Computed values

Task: estimate the GGA-PBEsol result for AlGaPN (space group Pmm2, no. 25).
Answer: bulk modulus 121 GPa

Task: estimate the HSE result for Rh3NiGa2 (space group P-3m1).
Answer: bulk modulus 209 GPa

Q: What does GGA-PBEsol give for Ir2TiSc (space group Cmmm, no. 65)?
A: The bulk modulus is 212 GPa.

Q: What does GGA-PBEsol give for BiCdSrNa (space group F-43m, no. 216)?
A: The bulk modulus is 28 GPa.

Task: estimate the PET-OMat-S (machine-learned potential) result for Nb3TaCN3 (space group P4mm, no. 99).
Answer: bulk modulus 299 GPa

Q: What does GGA-PBEsol give for Al4ScSb5 (space group I-4, no. 82)?
A: The bulk modulus is 51 GPa.

Task: estimate the MACE-MPA-0+D3(BJ) (machine-learned potential) result for CdZnOS (space group Cc, no. 9).
Answer: bulk modulus 88 GPa

Task: estimate the MACE-MPA-0 (machine-learned potential) result for Hg3Mg2S4Te (space group R3m, no. 160).
Answer: bulk modulus 43 GPa